{"formula": "GaTi8N4 (gallium titanium nitride)", "sg": "No. 87", "case": "sulfur interstitial defect (S_i)", "xc": "DFT-LDA", "Eb of one added S atom [eV]": 0.48, "effective volume of one added sulfur atom [Å³]": 15.7, "change in the cell's net magnetic moment due to a single sulfur interstitial [μ_B]": 0.00}